Calculations on the gas-phase reaction Ti(NEtMe)4 → Ti(NHMe)(NEtMe)3 + C2H4 with ωB97M(2)//PBE0-D3(BJ) (remark: not checked against measurements) yield a reaction enthalpy at 298 K of 84.1 kJ/mol.
Calculations on GaMe3 adsorbed on amorphous Al2O3 with 7.2 OH per nm² (coverage 0.90 per nm², intact) with r2SCAN+rVV10 (remark: not checked against measurements; one small patch, and a learned potential made the glass; the surface is metastable, as it has a lower form; a bond of the surface opens) yield an adsorption energy (negative if bound) of -1.35 eV.
Calculations on the gas-phase ion-pair formation e⁻ + SiH2F(NsBu2) → SiH2(NsBu2)⁺ + F⁻ + e⁻ with ωB97M-V//ωB97X-D3(BJ) (remark: not checked against measurements) yield a thermochemical threshold energy at 0 K of 9.22 eV.
Calculations on SiBr3N(CH3)2(ads) → N(CH3)2(ads) + SiBr3(ads) on C54-phase TiSi2(111) with Si termination with RPBE//rev-vdW-DF2 (remark: not checked against measurements) yield a reaction energy (each species adsorbed separately) of -0.32 eV.
Calculations on the reaction OH(surface) + 1/2 F2(g) → F(surface) + 1/2 O2(g) + 1/2 H2(g) on hydroxylated rutile SnO2(110), with 4.7 terminal OH and 4.7 bridging OH per nm², after replacing 0.8 OH per nm² by F (1.29 nm² cell) with r2SCAN+rVV10 (remark: not checked against measurements; sensitive to the slab's thickness) yield a mean reaction energy (from zero up to this coverage) of -0.56 eV.
With ωB97X-D3(BJ), we obtain for gaseous SF2Cl⁻ (singlet, anion of: chlorodifluorosulfur) a harmonic wavenumber (mode 1 of 6 in ascending order) of 174 cm-1, a harmonic wavenumber (mode 2 of 6 in ascending order) of 226 cm-1, a harmonic wavenumber (mode 3 of 6 in ascending order) of 228 cm-1, a harmonic wavenumber (mode 4 of 6 in ascending order) of 371 cm-1, a harmonic wavenumber (mode 5 of 6 in ascending order) of 539 cm-1 and a harmonic wavenumber (mode 6 of 6 in ascending order) of 782 cm-1.
With DD-r2SCAN, we obtain for Ir at an interstitial site (Ir_i) in α-GaN (net spin 1 μB at charge 0 and 0 μB at charge -1) (remark: such values missed their lab check) a vertical emission energy if radiative (electron capture at charge 0) of 0.21 eV, a vertical photoionization energy (electron release from charge -1) of 1.47 eV, a vertical emission energy if radiative (hole capture at charge -1) of 2.22 eV and a vertical photoionization energy (hole release from charge 0) of 3.48 eV.
With harmonic transition-state theory on optB88-vdW//rev-vdW-DF2, we obtain for the reaction AlH3(N(CH3)3)* → AlH2(N(CH3)3)* + H* on Al/Ir-terminated IrAl(110) (remark: the same calculation in rev-vdW-DF2 missed its lab check on barriers; it probably has a faster way to split) a log10 of the forward rate constant in s⁻¹ (200 °C) of 11.7, a log10 of the forward rate constant in s⁻¹ (300 °C) of 11.9, a log10 of the forward rate constant in s⁻¹ (400 °C) of 12.1 and a log10 of the reaction probability per collision from the gas (300 °C) of 0.0.